Simulation summary

With r2SCAN+rVV10 shifted to the HSE06 gap, we obtain for RbSm2Ag3Se5 in Cmcm (remark: 4f levels left out) a calculated onset energy in excess of the band gap E_g of 0.24 eV, an E_onset (direct absorption, α = 10/μm) of 2.84 eV, an α at 589 nm (direct transitions only) of 0.64 per μm and a theoretical maximum power conversion efficiency of a 0.5 μm thick solar cell from direct absorption of 18.2 %.
With r2SCAN+rVV10 shifted to the HSE06 gap, we obtain for GaGeAsSe in P3m1, no. 156 a calculated onset energy in excess of the band gap E_g of 0.29 eV, an E_onset (direct absorption, α = 10/μm) of 2.44 eV, an α at 589 nm (direct transitions only) of 2.1 per μm and a theoretical maximum power conversion efficiency of a 0.5 μm thick solar cell from direct absorption of 24.4 %.
Calculations on K2PdF5 in P4/mmm, no. 123 with r2SCAN shifted to the HSE06 gap yield a calculated onset energy in excess of the band gap E_g of 0.01 eV, an E_onset (direct absorption, α = 10/μm) of 2.83 eV, an α at 589 nm (direct transitions only) of 0.00 per μm and a theoretical maximum power conversion efficiency of a 0.5 μm thick solar cell from direct absorption of 6.8 %.
With r2SCAN+rVV10 shifted to the HSE06 gap, we obtain for CsCrP2O2Se5 in P1, no. 1 a calculated onset energy in excess of the band gap E_g of 0.05 eV, an E_onset (direct absorption, α = 10/μm) of 2.33 eV, an α at 589 nm (direct transitions only) of 3.3 per μm and a theoretical maximum power conversion efficiency of a 0.5 μm thick solar cell from direct absorption of 22.7 %.
Calculations on Rb2ZnNp2S6 in C2/m, no. 12 with r2SCAN+rVV10 shifted to the HSE06 gap yield a calculated onset energy in excess of the band gap E_g of 0.01 eV, an E_onset (direct absorption, α = 10/μm) of 3.37 eV, an α at 589 nm (direct transitions only) of 0.00 per μm and a theoretical maximum power conversion efficiency of a 0.5 μm thick solar cell from direct absorption of 12.3 %.
With r2SCAN shifted to the HSE06 gap, we obtain for PaPuN2Se in I4mm, no. 107 a calculated onset energy in excess of the band gap E_g of 0.17 eV, an E_onset (direct absorption, α = 10/μm) of 1.81 eV, an α at 589 nm (direct transitions only) of 20 per μm and a theoretical maximum power conversion efficiency of a 0.5 μm thick solar cell from direct absorption of 24.8 %.
With r2SCAN+rVV10 shifted to the HSE06 gap, we obtain for UOBr3 in P42/mnm, no. 136 a calculated onset energy in excess of the band gap E_g of 0.56 eV, an E_onset (direct absorption, α = 10/μm) of 3.44 eV, an α at 589 nm (direct transitions only) of 0.00 per μm and a theoretical maximum power conversion efficiency of a 0.5 μm thick solar cell from direct absorption of 3.7 %.
With r2SCAN shifted to the HSE06 gap, we obtain for Sc2Si9B36C in Cm, no. 8 a calculated onset energy in excess of the band gap E_g of 0.27 eV, an E_onset (direct absorption, α = 10/μm) of 2.34 eV, an α at 589 nm (direct transitions only) of 6.6 per μm and a theoretical maximum power conversion efficiency of a 0.5 μm thick solar cell from direct absorption of 22.4 %.
Calculations on ordered Mg0.5Zn0.5Te0.5Se0.5 in R3m, no. 160 with r2SCAN+rVV10 shifted to the HSE06 gap yield a calculated onset energy in excess of the band gap E_g of 0.07 eV, an E_onset (direct absorption, α = 10/μm) of 3.46 eV, an α at 589 nm (direct transitions only) of 0.00 per μm and a theoretical maximum power conversion efficiency of a 0.5 μm thick solar cell from direct absorption of 9.6 %.
With r2SCAN+rVV10 shifted to the HSE06 gap, we obtain for SrNdAuTe3 in Cmcm (remark: 4f levels left out) a calculated onset energy in excess of the band gap E_g of 0.33 eV, an E_onset (direct absorption, α = 10/μm) of 2.44 eV, an α at 589 nm (direct transitions only) of 5.0 per μm and a theoretical maximum power conversion efficiency of a 0.5 μm thick solar cell from direct absorption of 22.4 %.
With r2SCAN shifted to the HSE06 gap + spin-orbit coupling, we obtain for RbLuPo2 in R-3m, no. 166 a calculated onset energy in excess of the band gap E_g of 0.57 eV, an E_onset (direct absorption, α = 10/μm) of 1.98 eV, an α at 589 nm (direct transitions only) of 21 per μm and a theoretical maximum power conversion efficiency of a 0.5 μm thick solar cell from direct absorption of 18.6 %.
Calculations on Sr2La6Cu3IrO16 in C2/m, no. 12 with r2SCAN shifted to the HSE06 gap yield a calculated onset energy in excess of the band gap E_g of 0.38 eV, an E_onset (direct absorption, α = 10/μm) of 2.28 eV, an α at 589 nm (direct transitions only) of 3.4 per μm and a theoretical maximum power conversion efficiency of a 0.5 μm thick solar cell from direct absorption of 20.6 %.